First-principles data

## Ge2Si3 in R3m, neutral Si-on-Ge antisite (next to 4 Ge), 40-atom cell
GGA-PBE results
average displacement of first-nearest-neighbor atoms away from the defect site: -0.039 angstrom
largest displacement magnitude among host-lattice atoms: 0.049 angstrom

## K₂PO₃F in #62, neutral K vacancy (8-fold site), 28-atom cell
r²SCAN results
average displacement of first-nearest-neighbor atoms away from the defect site: 0.082 angstrom
largest displacement magnitude among host-lattice atoms: 0.181 angstrom

## (111)-oriented L12 PtFe₃ surface, 4.2 Å film
GGA-PBE results
electron work function: 4.7 eV

## AlB₂N₂P in #44
PBE+D3 results
density of states within about 0.2 eV of the Fermi energy: 0.092 states/eV per atom

## Ga₂Al₄Te₃Se₃, 2D sheet
HSE06 results
remark: doubtful
ionisation energy: 5.8 eV

## (11-20)-oriented ZnCdSSe surface in #156, 6.1 Å film
HSE06@PBE results
ionisation energy: 6.6 eV

## Ti₂CN in #166, Mo dopant on a Ti site, 25% Mo
GGA-PBEsol results
density of states within about 0.4 eV of the Fermi energy: 0.357 states/eV per atom

## GaInSe₂ in #187, Pb dopant on a Ga site, 1 in 8
PBE+D3(BJ) results
lattice parameter a: 3.950 angstrom
c-axis lattice parameter: 16.26 angstrom
mean dopant-site bond length (CN = 4): 2.786 angstrom
per-atom volume change ΔV/V_0: 2.761 %